First-principles data

| formula | space group | system | method | result |
|---|---|---|---|---|
| hafnium gallium nitride Hf2GaN | R-3m | Pb replacing Hf (PbHf), substituted fraction x = 1/14 | r2SCAN | a-axis length 3.241 Å; c-axis length 20.87 Å; doped-site bond distance d_avg, averaged over the 3 nearest neighbours 2.754 Å; relative change in mean atomic volume 2.933 % |
| AlGa5PSb5 | P1 | - | r2SCAN50 | calculated max. energy gap near E_F 2.228 eV; calculated HOMO-LUMO gap 2.228 eV |
| Bi2Sb4S3Te6 | Cm | - | HSE06+D3 | a-axis length 20.59 Å; b-axis length 4.163 Å; c-axis length 13.83 Å; crystallographic density D_x 6.401 g/cm^3; mean distance to the closest neighbouring atom 2.860 Å; lattice angle β of the conventional cell 129.4 degrees |
| Mg3SSe2(100) | Immm | d_slab = 3.8 Å | PBEsol | EA 3.5 eV |